{"compound": "bare rutile TiO2(110)", "system": "ligand transfer O* + BBr3 → O-BBr2* + Br*, which hands Br to a top Ti atom (originally bonded to 5 O), 1.15 nm² cell", "method": "r2SCAN+rVV10", "remark": "sensitive to the slab's thickness", "length of the new Br-Ti bond in the product [Å]": 2.37, "length of the new B-O bond in the product [Å]": 1.32}